GAM run on Ba₂LaNbO₆ (barium lanthanum niobium oxide) (C2/m) finished: ε∞ (isotropic average) = 4.809, n∞ (orientational average) = 2.193